The (100) surface of CoPd3Ni4 (I4/mmm) (7.4 Å film) was studied in HISS (remark: doubtful: it includes the strain energy of another functional's geometry), where its surface energy equals 1.35 J/m2.

The (110) surface plane of MnFe4Ni5 (#83) (11.7 Å thick film) was studied in DFT (r2SCAN), where its surface energy equals 2.62 J/m2.

The (010) surface of Y7Pt2Se2 (Imm2) (15.1 Å film) was studied in DFT (r2SCAN), where its surface energy equals 1.48 J/m2.

The (010) surface plane of SrGa2Al (#62) (10.4 Å thick film) was studied in r2SCAN+D3(BJ), where its surface energy equals 1.13 J/m2.

Within hybrid DFT (HSE06), the (010) surface plane of Sr2AuN (#11) (7.8 Å thick film) (remark: doubtful: it includes the strain energy of another functional's geometry) is found to have a surface energy of 0.46 J/m2.

The (100) surface plane of CaGa3Al (#107) (10.8 Å thick film) was studied in r2SCAN+SOC (remark: doubtful: it includes the strain energy of another functional's geometry), where its surface energy equals 0.75 J/m2.

Within HSEsol, the (110) surface of AuAgSb (F-43m) (13.6 Å film) (remark: doubtful: it includes the strain energy of another functional's geometry) is found to have a surface energy of 0.60 J/m2.

The (010) surface plane of CuSbS (#62) (4.0 Å thick film) was studied in SevenNet-0 (machine-learned potential), where its surface energy equals 0.25 J/m2.

The (010) surface plane of Ga2Ge2O7 (#14) (14.6 Å thick film) was studied in r2SCAN+D3(BJ)-ATM, where its surface energy equals 1.16 J/m2.

Within SevenNet-l3i5 (machine-learned potential), the (001) surface plane of NiAu2Zn2 (#12) (15.9 Å thick film) is found to have a surface energy of 0.77 J/m2.

Within BEEF-vdW, the (110) surface of Ba4TeI4 (C2/m) (9.2 Å film) (remark: doubtful: it includes the strain energy of another functional's geometry) is found to have a surface energy of 0.34 J/m2.

Within DFT (r2SCAN), the (100) surface of La2PtGa (P21/m) (5.7 Å film) is found to have a surface energy of 0.81 J/m2.

Within MEAM (force field), the (100) surface plane of V7Co (#139) (8.2 Å thick film) is found to have a surface energy of 2.49 J/m2.

Within MACE-MPA-0 (machine-learned potential), the (10-10) surface plane of DyAgSi (#189) (6.0 Å thick film) is found to have a surface energy of 1.40 J/m2.

Within PET-OMAD-S (machine-learned potential), the (110) surface plane of MgZnS2 (#122) (9.8 Å thick film) is found to have a surface energy of 0.56 J/m2.

The (110) surface of HfPt2Au (P4/mmm) (9.7 Å film) was studied in hybrid DFT (HSE06) (remark: doubtful: it includes the strain energy of another functional's geometry), where its surface energy equals 1.43 J/m2.

Within DFT (PBEsol), the (100) surface of Mg2Cd3Te5 (I-4m2) (4.6 Å film) is found to have a surface energy of 0.27 J/m2.

The (11-20) surface plane of HfTi3As2P2 (#156) (5.3 Å thick film) was studied in optB88-vdW (remark: doubtful: it includes the strain energy of another functional's geometry), where its surface energy equals 1.82 J/m2.

Within PET-OMat-S (machine-learned potential), the (001) surface of MnO2 (Fd-3m) (8.0 Å film) (remark: not the ground state) is found to have a surface energy of 1.02 J/m2.

Within hybrid DFT (HSE06), the (001) surface plane of PdGeBi (#12) (15.0 Å thick film) (remark: doubtful: it includes the strain energy of another functional's geometry) is found to have a surface energy of 0.60 J/m2.

The (10-10) surface of La3CSb (P63/mmc) (12.1 Å film) was studied in DFT (PBEsol), where its surface energy equals 0.65 J/m2.

Within PET-MAD-S 1.6 (machine-learned potential), the (0001) surface plane of Ca2Mg4Zn (#166) (14.8 Å thick film) is found to have a surface energy of 0.62 J/m2.

The (110) surface of GaNbO4 (I41md) (4.6 Å film) was studied in r2SCAN+rVV10, where its surface energy equals 1.13 J/m2.

The (110) surface plane of Ba2Ir3O8 (#12) (11.1 Å thick film) was studied in DFT (PBEsol), where its surface energy equals 0.80 J/m2.